PBE gives the Zn₅S₂Se₂Te (112̄0) surface [R3m, No. 160] (7.9 Å thick) a CBM depth below vacuum of 3.10 eV.
rev-vdW-DF2 predicts that BaPbSn₂F₈ [C2/m, No. 12] (remark: doubtful) has a conduction-band effective mass of 1.02 m0.
r2SCAN gives the ZrVP (001) surface [Pnma, No. 62] (11.7 Å thick) an electron work function of 3.84 eV.
PBE0@PBE predicts that the point defect Oᵢ⁰ in ordered Cd₀.₅Zn₀.₅S [P3m1, No. 156] (36-atom host supercell) has a computed largest energy gap near the Fermi level of 3.381 eV and a computed E_gap (HOMO-LUMO) of 3.381 eV.